Simulation summary

Within DFT (r2SCAN), SiSn (space group P63mc) is found to have a polycrystalline longitudinal sound velocity of 5.169 km/s, a speed of sound (shear waves, polycrystal) of 3.073 km/s and a Debye temperature derived from elastic moduli of 337.0 K.
Within MACE-MPA-0 (machine-learned potential), zinc blende CuBr is found to have a polycrystalline longitudinal sound velocity of 3.294 km/s, a speed of sound (shear waves, polycrystal) of 1.540 km/s and a Debye temperature derived from elastic moduli of 179.6 K. As measured, it has a longitudinal speed of sound of 3.33 km/s (single crystal, low temperature, resonant Brillouin scattering) and a Debye temperature of 207 K (300 K).